Simulation summary

Task: estimate the DFT (PBEsol) result for monoclinic NaVF$_{4}$(001) surface (P2$_{1}$/c, monoclinic) (film thickness 11.0 Å).
Answer: surface formation energy 0.50 J/m²